First-principles data

Formula; Space group; System; Theory; Remark; Result
(1 1 0)-oriented tetragonal WCo5Al4 surface; P4/mmm; 3.9 Å slab; r2SCAN meta-GGA; -; "density of states within about 0.2 eV of the Fermi level 0.437 states/eV per atom; spin polarisation near the Fermi level -0.07 %; largest spin moment on one atom 1.666 μB"
(1 0 1)-oriented tetragonal Nb5W4Mo surface; P4/mmm; 9.4 Å slab; DFT (PBEsol); -; density of states within about 0.2 eV of the Fermi level 0.920 states/eV per atom
Ti2NbCo; -; (110) film, about 8 Å thick (on the ordered crystal's own axes), with Ni for the outermost Co; DFT (PBEsol); -; density of states within about 0.2 eV of the Fermi level 1.303 states/eV per atom
(0 1 0)-oriented monoclinic Y3Co2Sn3 surface; C2/m; 6.5 Å slab; r2SCAN meta-GGA; -; density of states within about 0.2 eV of the Fermi level 0.908 states/eV per atom
(0 0 1)-oriented orthorhombic Zr2Pd2Au surface; Cmcm; 9.7 Å slab; r2SCAN meta-GGA; -; density of states within about 0.2 eV of the Fermi level 0.688 states/eV per atom
tetragonal ScTi2PtN; I4/mcm; -; HSE06 hybrid DFT; -; density of states within about 0.2 eV of the Fermi level 0.216 states/eV per atom
monoclinic Zr6MoAg; C2/m; -; BEEF-vdW; -; density of states within about 0.2 eV of the Fermi level 1.070 states/eV per atom
(1 0 0)-oriented tetragonal MgNiP surface; P4/nmm; 5.6 Å slab; SCAN+rVV10; -; density of states within about 0.2 eV of the Fermi level 0.583 states/eV per atom
(1 1 0)-oriented tetragonal Y4Au5In surface; P4/mmm; 7.5 Å slab; r2SCAN meta-GGA; doubtful; density of states within about 0.2 eV of the Fermi level 0.631 states/eV per atom
tetragonal SrMgPdSi2; I-4m2; -; r2SCAN+rVV10; -; density of states within about 0.2 eV of the Fermi level 0.297 states/eV per atom
CeCoSb2; P4/nmm; (101) surface, 11.8 Å film; GAM; doubtful; "density of states within about 0.2 eV of the Fermi level 1.879 states/eV per atom; spin polarisation near the Fermi level 34.22 %; largest spin moment on one atom 1.200 μB"
trigonal Nb2W3Mo4; P-3m1; -; HISS+SOC; -; density of states within about 0.2 eV of the Fermi level 0.275 states/eV per atom